{"formula": "amorphous aluminum silicon oxide (Al0.78Si0.22O1.61)", "xc": "r2SCAN+rVV10", "remark": "a learned potential made the glass", "mass density [g/cm³]": 3.030, "Young's modulus [GPa]": 130, "mean cationic coordination number ⟨CN⟩": 4.48, "average bond distance [Å]": 1.780, "formation energy per atom (E_form) [eV per atom]": -3.14}